Simulation summary

Compound; Space group; System; Method; Remark; Result; expt.
AlB2-type tantalum diboride; #191; -; PBE; -; ω_max(Γ) of the simulation cell 789.3 cm-1; -
LaCuOS; P4/nmm; As substituting for S, 12.5% As; PBE; -; "calculated largest spacing between adjacent energy levels near the Fermi level 1.501 eV; calculated E_LUMO − E_HOMO 0.000 eV"; undoped LaCuOS (ZrCuSiAs type, P4/nmm): band gap 3.1 eV
MgZrRuGa; F-43m; (110) surface, 6.8 Å film; PBEsol; -; surface formation energy 1.61 J m⁻²; -
tetragonal lanthanum dicarbide; -; (001) surface plane, 13.1 Å film; r2SCAN; -; "⟨dNN⟩ 1.714 Å; slab thickness between the outermost nuclei 11.07 Å; shortest nearest-neighbor distance 1.284 Å"; -
KNbO3; P4mm; -; HSEsol; -; "calculated largest spacing between adjacent energy levels near the Fermi level 2.843 eV; calculated E_LUMO − E_HOMO 2.843 eV"; -
ordered SrSe0.5S0.5; #123; (110) surface plane, 12.4 Å film; PET-OMat-S (machine-learned potential); -; surface formation energy 0.34 J m⁻²; -
anti-CdI2-type dititanium oxide; -; (10-10) surface plane, 7.7 Å film; SevenNet-l3i5 (machine-learned potential); -; surface formation energy 1.54 J m⁻²; -
HfNBr; Pmmn; neutral N-on-Br antisite, 24-atom cell; PBE+D3(BJ); -; total spin moment per cell 2 Bohr magnetons; -
ordered Hf0.5Zr0.5S2; #164; point defect Sb_{Zr}, 1 in 4; PBE+D3(BJ); doubtful: the moment doesn't fit the electron count, so bands are partly filled on this k-mesh; "total spin moment per cell 0.556 Bohr magnetons; largest single-site spin moment (m_max) 0.074 Bohr magnetons"; -
alpha-LiFeO2-type lithium indium oxide; -; -; PBE; doubtful: it includes the strain energy of another functional's geometry; heat of formation -1.70 eV per atom; -
Y4InAlN6; P3m1; C substituting for N (site 3 of 6), 16.7% C; r2SCAN; -; "total spin moment per cell 1 Bohr magnetons; largest single-site spin moment (m_max) 0.436 Bohr magnetons"; -
Mg2HgZnO4; #38; (010) surface plane, 12.0 Å film; r2SCAN; -; electron affinity 4.83 eV; -